Within r²SCAN, La3MgAg in Cmcm is found to have a T_ord (mean field) of 136 K and a Curie-Weiss temperature θCW of 123 K. Within r²SCAN, LaIO5 in C2/c is found to have a calculated minimum direct band gap of 2.15 eV and a calculated SOC-corrected band gap of 1.91 eV. Within r²SCAN, FePt4Ag in P4/mmm is found to have a K0 of 214 GPa. Within r²SCAN, TmNiGa in Pnma is found to have a spectral width of the indefinite-permittivity range of 0.00 eV and an average interband ε₂ between 800 and 2500 nm of 41.